At the GGA-PBE level, beta-tin Ge (space group I41/amd) shows a N(E) within ~0.2 eV of EF of 0.419 states/eV per atom and an average vF of 13.29 10⁵ m/s.